ZrTiN2 [R-3m], +2% biaxial strain in the (0001) plane, other dimensions held
functional: DFT (LDA)
average DOS within approximately ±0.2 eV of the Fermi level: 0.402 states/eV per atom
strain energy: 15.81 meV atom⁻¹
direction-averaged in-plane stress σ_ip (positive for tension): 12.02 GPa